First-principles data

compound  space group  case  theory  remark  result
RbLa2TlSe4  P-6m2  -  GGA-PBEsol  -  theoretical smallest direct gap 2.291 eV
C12H12N2Po2  P-1  -  DSH  -  theoretical band gap 2.48 eV
CdZnO2 (cadmium zinc oxide)  P3m1  +1% strain applied along the [1-100] axis  PBEsol+D3  -  energy relative to the unstrained cell 0.310 meV/atom; uniaxial stress, positive in tension 0.709 GPa
Nb-Ir-Co-Cu compound NbIrCoCu  F-43m  -  vdW-DF-cx  -  density of states within about 0.2 eV of the Fermi level 0.371 states/eV per atom; mean Fermi velocity 3.154 10⁵ m/s
Pt6GaGe  I-42m  -1.6% biaxial strain in the (001) plane  PET-OMat-S (machine-learned potential)  -  energy relative to the unstrained cell 4.634 meV/atom; mean in-plane stress, positive in tension -2.936 GPa
NaAu3ZrTe4 (sodium gold zirconium telluride)  P-42m  -  vdW-DF-cx  -  theoretical smallest direct gap 0.650 eV
ZnHg2SSe2  P3m1  at 1.5 GPa  HSE12s  -  density of states within about 0.2 eV of the Fermi level 0.278 states/eV per atom
Ti-Al-W-Ru compound Ti2Al2WRu3  P4mm  -  SevenNet-0 (machine-learned potential)  -  bulk modulus 200 GPa
Ag-Cu compound AgCu  R-3m  -  HSE  doubtful: it includes the strain energy of another functional's geometry  formation energy 0.10 eV/atom
Al2In2NSb3  Pmm2  -  r²SCAN  -  density of states within about 0.2 eV of the Fermi level 0.096 states/eV per atom
Zr-Ga-Cd compound ZrGaCd2  I4/mmm  -  GGA-PBEsol  -  volume 19.4 Å³/atom
Pt-Au-Al compound Pt2AuAl  P4/mmm  -  MS1  -  formation energy -0.66 eV/atom